[HSE06 + spin-orbit coupling] Ir1 P1 Sb1 (#14): ni(900 K) = 4.9e+16 cm^-3
[HSE06 + spin-orbit coupling] Ag1 O1 P1 Th1 (#129): S_undoped(300 K) with DOS scattering = -177 μV/K, S_undoped(600 K) with DOS scattering = -119 μV/K, S_undoped(900 K) with DOS scattering = -100 μV/K
[r2SCAN+U] F6 Ni1 Rh1 (#148): volume magnetization μ0M = 0.37 T
[HSE06 + spin-orbit coupling] La2 O4 Zn1 (#12), n-type conduction: maximum S²σ/τ at 300 K = 3.0 ×10¹⁰ W/(m K² s), maximum S²σ/τ at 600 K = 8.1 ×10¹⁰ W/(m K² s), maximum S²σ/τ at 900 K = 14 ×10¹⁰ W/(m K² s)
[r²SCAN] YCoGe2 (Cmcm): Fermi-surface rms of the electron group velocity = 0.59 ×10⁶ m/s, ω_log = 15 meV, Allen–Dynes root-mean-square phonon frequency ω2 = 18 meV, Eliashberg function moment 2∫ω α²F(ω) dω = 130 meV², energy below which phonons contribute 50% of the EPC constant λ = 15 meV, maximum phonon energy = 40 meV
[r²SCAN] corundum-type Mg4Ta2O9: temperature coefficient of the valence band edge at 300 K (fixed lattice) = 0.52 meV/K, fixed-lattice zero-point renormalisation of the valence band edge = 396 meV, valence band edge shift at 300 K (fixed lattice) = 474 meV
[r2SCAN+rVV10] Cu1 K2 Se4 Ta1 (#70), evaluated at temperature T = 300 K: κ-weighted median phonon group velocity for transport along the least conductive direction = 1.1 km/s, median heat-carrier lifetime in the least thermally conductive direction = 14 ps
[r²SCAN] Al1 Ge2 Nd1 O7 (#14), evaluated at temperature T = 600 K: lattice thermal conductivity = 3.3 W/(m·K), isotopically pure lattice thermal conductivity = 3.3 W/(m·K), lattice thermal conductivity at a grain size of 100 nm = 2.6 W/(m·K), phononic thermal diffusivity = 1.1 mm²/s, isochoric volumetric heat capacity = 3.07 MJ/(m³ K), heat-capacity-weighted anharmonic phonon linewidth as a percentage of frequency = 3.2
[HSE06 + spin-orbit coupling] Bi2 Ni4 Sb2 Ti3 (#121), p-type conduction: thermoelectric power (TEP) at 900 K with doping of 1e+18 per cubic centimetre = -4 μV/K, thermoelectric power (TEP) at 900 K with doping of 1e+19 per cubic centimetre = 286 μV/K, thermoelectric power (TEP) at 900 K with doping of 1e+20 per cubic centimetre = 296 μV/K, thermoelectric power (TEP) at 900 K with doping of 1e+21 per cubic centimetre = 135 μV/K
[HSE06 + spin-orbit coupling] Ag1 Ca1 O4 V1 (#62), p-type conduction: maximum S²σ/τ at 300 K = 23 ×10¹⁰ W/(m K² s), maximum S²σ/τ at 600 K = 41 ×10¹⁰ W/(m K² s), maximum S²σ/τ at 900 K = 49 ×10¹⁰ W/(m K² s)
[HSE06 + spin-orbit coupling] Al1 F4 Na1 (#63), p-type conduction: thermoelectric power (TEP) at 600 K with doping of 1e+18 per cubic centimetre = 811 μV/K, thermoelectric power (TEP) at 600 K with doping of 1e+19 per cubic centimetre = 612 μV/K, thermoelectric power (TEP) at 600 K with doping of 1e+20 per cubic centimetre = 414 μV/K, thermoelectric power (TEP) at 600 K with doping of 1e+21 per cubic centimetre = 216 μV/K
[r2SCAN+rVV10] Ba3YScS6 (R-3c): root-mean-square displacement of Ba along one axis at 298 K = 0.095 Å, root-mean-square displacement of Y along one axis at 298 K = 0.083 Å, root-mean-square displacement of Sc along one axis at 298 K = 0.084 Å, root-mean-square displacement of S along one axis at 298 K = 0.095 Å